First-principles data

Task: estimate the OFR2 result for ordered NbSe0.5S0.5 [Fmm2, No. 42] (remark: doubtful: it includes the strain energy of another functional's geometry).
Answer: energy per atom referenced to the Pmm2-ordered phase with 25% unlike pairs 9.514 meV per atom